Ga₂AlAs₃(11-20) surface (P3m1, no. 156), film thickness 8.1 Å / DFT (r2SCAN) / ionization potential: 5.37 eV
face-centered tetragonal In(001) surface, film thickness 13.6 Å / PBE+D3(BJ)+SOC / theoretical energy gap: 0.00 eV; vs observed: bulk In (I4/mmm): band gap 0 eV (a metal, no gap)
monoclinic GaAlO₃(100) surface (C2/m, no. 12), film thickness 5.9 Å / SevenNet-0 (machine-learned potential) / surface energy: 0.40 J/m2
FeB-type HfSi, Nb_Hf, Nb doping level: 25% / r²SCAN+SOC / density of states within about 0.4 eV of the Fermi energy: 0.339 states/eV per atom
RbLaS₂ (R-3m, no. 166), La_Rb (q = 0), 28-atom supercell at -2% equibiaxial strain parallel to (0001), pure elements as reservoirs / DFT-PBE / formation enthalpy: 0.48 eV
Cu₂As (P4/nmm, no. 129) / DFT (LDA) / density of states within about 0.2 eV of the Fermi energy: 0.358 states/eV per atom
ferroelectric LiNbO₃(11-20) surface, film thickness 10.4 Å / DFT-PBE / surface energy: 0.92 J/m2
Si2GeSn (P3m1), (11-20) surface, 6.1 Å film, hydrogen-capped / DFT-PBEsol / distance between the slab's top and bottom atomic planes, not counting H: 4.287 angstrom / closest contact distance among atoms other than hydrogen: 2.352 angstrom
TiW₇ (Cmmm, no. 65), Ta_W (site 1 of 4), Ta doping level: 7.14% / DFT (r2SCAN) / unit cell dimension a: 3.174 angstrom / b: 4.499 angstrom / cell parameter along the c axis: 17.96 angstrom / ⟨dNN⟩ (dopant site, 8-fold coordination): 2.769 angstrom / volume change per atom: 0.687 %
Ca₂Pt₃O₈ (R-3m, no. 166) / SevenNet-0 (machine-learned potential) / heat of formation: -1.38 eV/atom
Na₂AgIn₃S₆ (C2/m, no. 12) / DFT-PBEsol / polycrystalline longitudinal sound velocity: 4.577 km/s / transverse elastic wave velocity in the polycrystal: 2.504 km/s / Debye temperature derived from elastic moduli: 305.8 K
GeSb₂SeTe₃, I_Se in a sheet, substituted fraction x = 1/4 / DFT-PBEsol (remark: doubtful) / WF: 4.78 eV